ωB97M-V/SMD//B3LYP-D4 with no outer waters run on [Sc(HSO4)(H2O)6]²⁺ complex in water, capped octahedral, singlet, ligand bound by 1 sulfuryl O, protonated at sulfuryl O; ligand, in any protonation state: sulfate finished: q_IAO(Sc) = 1.50 e, intrinsic atomic orbital charge on the hydrogen sulfate ligand = -0.69 e, mean net charge per inner-sphere water molecule in the intrinsic atomic orbital basis = 0.20 e, charge of the most positive hydrogen atom in the intrinsic atomic orbital basis = 0.446 e